Crystal; Space group; Case; Method; Remark; Result
TaTi2S2Se4; P3m1; -; HSE06+D3(BJ); doubtful: it includes the strain energy of another functional's geometry; E_f -1.1 eV atom⁻¹
CePtSi; I41md; pressurized to 3 GPa; OFR2; -; N(E) within ~0.2 eV of EF 1.556 states/eV per atom
PdTa6W; I4/mmm; -; r²SCAN; -; "N(E) within ~0.2 eV of EF 0.540 states/eV per atom; VRH shear modulus G 84.33 GPa; Young's modulus (Voigt–Reuss–Hill average) 224.6 GPa; single-crystal elastic constant C11 355.2 GPa; single-crystal elastic constant C12 154.7 GPa; single-crystal elastic constant C13 176.9 GPa"
Co2Fe3Mn2Pt; C2/m; -; PBEsol; -; mean atomic volume 12 A^3/atom